Computed values

Crystal	Space group	Functional	Result
orthorhombic Cd2SeS	Cmmm, orthorhombic	PBEsol	VRH shear modulus G 8.40 GPa; Young's modulus E in the Hill approximation 23.90 GPa; mixing energy relative to CdSe and CdS in the P42/mnm structure 2.737 meV/atom; longitudinal sound speed in the polycrystalline material 3.547 km/s; transverse elastic wave velocity in the polycrystal 1.296 km/s; Debye temperature from elastic constants 144.5 K
monoclinic Ba4PI5	C2/m, monoclinic	PET-OMAD-S (machine-learned potential)	VRH shear modulus G 7.43 GPa; Young's modulus E in the Hill approximation 18.78 GPa; Poisson's ratio (Voigt–Reuss–Hill average) 0.263; longitudinal sound speed in the polycrystalline material 2.299 km/s; transverse elastic wave velocity in the polycrystal 1.303 km/s; Debye temperature from elastic constants 120.3 K
monoclinic Cd5SSe4	C2/m, monoclinic	PET-MAD-S 1.6 (machine-learned potential)	VRH shear modulus G 31.55 GPa; Young's modulus E in the Hill approximation 81.67 GPa; highest phonon frequency at q = 0 for the cell used in the calculation 207.2 cm⁻¹; Poisson's ratio (Voigt–Reuss–Hill average) 0.294; longitudinal sound speed in the polycrystalline material 4.004 km/s; transverse elastic wave velocity in the polycrystal 2.162 km/s
monoclinic In4Ta3NbO16	C2, monoclinic	MACE-MPA-0 (machine-learned potential)	VRH shear modulus G 63.07 GPa; Young's modulus E in the Hill approximation 166.6 GPa; highest phonon frequency at q = 0 for the cell used in the calculation 797.4 cm⁻¹; mixing energy relative to InTaO4 and InNbO4 in the C2 structure -0.338 meV/atom; Poisson's ratio (Voigt–Reuss–Hill average) 0.321; longitudinal sound speed in the polycrystalline material 5.663 km/s